DFT results

Calculations on monoclinic C$_{14}$H$_{10}$N$_{2}$ (P2$_{1}$/c) with r2SCAN+rVV10 shifted to the HSE06 gap yield a n (λ = 589 nm, E at 29° to c) of 1.70, a RI at 589 nm (along b) of 2.01 and a principal refractive index at 589 nm (37° from a) of 2.58.
With r2SCAN+rVV10 shifted to the HSE06 gap, we obtain for monoclinic C$_{6}$H$_{6}$O$_{4}$ (P2$_{1}$/m) a RI at 589 nm (along b) of 1.53, a n (λ = 589 nm, E at 38° to c) of 1.66 and a principal refractive index at 589 nm (40° from a) of 1.79.
Calculations on trigonal NaLiWCl$_{6}$ (P$\bar{3}$1c) with r2SCAN+U shifted to the HSE06 gap yield a real part of the refractive index at 589 nm with the electric field perpendicular to c of 2.01 and a refractive index n$_{c}$ at 589 nm of 2.00.
With r2SCAN shifted to the HSE06 gap, we obtain for orthorhombic PtSnS (Pca2$_{1}$) a n (E ∥ a, λ = 589 nm) of 4.73, a RI at 589 nm (along b) of 4.81 and a refractive index n$_{c}$ at 589 nm of 4.75.